- Y2Pt6B [P-3m1]: r2SCAN meta-GGA real part of the dielectric function at 633 nm 8.3, ε2 at 633 nm 20
- Zn3Sb2 [P-421m]: r2SCAN meta-GGA real part of the dielectric function at 633 nm 22, ε2 at 633 nm 17
- Y3RuAl3Si2 [P-62m]: r2SCAN meta-GGA real part of the dielectric function at 633 nm 10, ε2 at 633 nm 17
- W2Mo5 [R-3m]: r2SCAN meta-GGA real part of the dielectric function at 633 nm 2.9, ε2 at 633 nm 30
- Mg2PtCu [I-4m2]: r2SCAN meta-GGA real part of the dielectric function at 633 nm -10, ε2 at 633 nm 8.7
- Ir2MnGa [Fm-3m]: r2SCAN meta-GGA real part of the dielectric function at 633 nm 9.5, ε2 at 633 nm 20
- In3Se4 [C2/m]: r2SCAN+rVV10 real part of the dielectric function at 633 nm 10, ε2 at 633 nm 4.7
- Ag6AuZn [Amm2]: r2SCAN meta-GGA real part of the dielectric function at 633 nm -21, ε2 at 633 nm 5.7
- Sr2Au4GaSn3 [P-4m2]: r2SCAN meta-GGA real part of the dielectric function at 633 nm -6.7, ε2 at 633 nm 16
- Bi3Ni18AsS16 [I4/mmm]: r2SCAN meta-GGA real part of the dielectric function at 633 nm -1.6, ε2 at 633 nm 23
- Ti3C2 [Fddd]: r2SCAN meta-GGA real part of the dielectric function at 633 nm 2.4, ε2 at 633 nm 15
- Zn3GaAl3 [P63/m]: r2SCAN meta-GGA real part of the dielectric function at 633 nm -57, ε2 at 633 nm 14